Computed values

a-InGaZnO4 (low density, 5.53 g/cc), O atom (bonded to 1 In, 1 Ga and 2 Zn; 2.92 Å from the defect) at an O vacancy (charge 0; the missing O was bonded to 1 In and 2 Ga; nearest metals Ga at 1.6 Å, In at 1.7 Å, Ga at 2.5 Å, Zn at 3.0 Å and Ga at 3.5 Å)
functional: r²SCAN
remark: not checked against measurements; a learned potential made the glass; with the core hole its sign may differ
initial-state O 1s core-level binding energy shift relative to the O average in the defect-free film: -0.06 eV
initial-state ΔBE(O 1s) vs. the same atom without the defect: -0.33 eV